Formula & Case & Theory & Remark & Position of the +1/0 charge transition level relative to the valence-band maximum of 4H-SiC [eV] & Position of the 0/-1 charge transition level relative to the valence-band maximum of 4H-SiC [eV] \\
\hline
interstitial C near the SiO2/4H-SiC interfaces on both polar faces (model 3) & 5.0 Å inside the a-SiO2 layer, measured from interface 2 with the C-face (000-1) of 4H-SiC, charge +2: bonded to 1 O + 1 Si, charge -2: bonded to 1 O + 2 Si & TASK & one site in one model; one charge is only metastable; includes a wider rearrangement of the stack; the same calculation in HSE06 missed its lab check & -0.08 & 3.64 \\